formula; space group; system; theory; result
rock-salt InN; Fm-3m; -1.5% uniaxial strain along [110]; r²SCAN+SOC; "E(ε) − E(0) 2.638 meV atom⁻¹; uniaxial stress σ (positive in tension) -4.526 GPa"
4H-zinc sulfide; -; -0.8% uniaxial strain along [0001]; PET-OMAD-S (machine-learned potential); "E(ε) − E(0) 0.484 meV atom⁻¹; uniaxial stress σ (positive in tension) -0.995 GPa"
magnesium germanium nitride; No. 156; -1% uniaxial strain along [0001]; AM05; "E(ε) − E(0) 1.019 meV atom⁻¹; uniaxial stress σ (positive in tension) -2.542 GPa"
Cd₂Zn₃SSe₄; No. 160; -4.5% biaxial strain in the (11-20) plane; PET-OMat-S+D3(BJ) (machine-learned potential); "E(ε) − E(0) 29.56 meV atom⁻¹; average in-plane stress (σ_xx + σ_yy)/2 (tensile > 0) -4.181 GPa"
Ge₅Si₃; No. 160; +2.4% uniaxial strain along [11-20], other dimensions held; PET-OMAD-S (machine-learned potential); "E(ε) − E(0) 5.076 meV atom⁻¹; uniaxial stress σ (positive in tension) 3.098 GPa"
SrCaY₂Au₄Zn₄; No. 12; -2.4% biaxial strain in the (001) plane; HSE06; "E(ε) − E(0) 7.644 meV atom⁻¹; average in-plane stress (σ_xx + σ_yy)/2 (tensile > 0) -2.179 GPa"
zinc cyanamide; No. 166; -0.8% biaxial strain in the (11-20) plane; r²SCAN; "E(ε) − E(0) 1.240 meV atom⁻¹; average in-plane stress (σ_xx + σ_yy)/2 (tensile > 0) -2.423 GPa"
8H-SiC; P63mc; -3% uniaxial strain along [1-100]; r²SCAN+D3(BJ)-ATM; "E(ε) − E(0) 14.80 meV atom⁻¹; uniaxial stress σ (positive in tension) -15.46 GPa"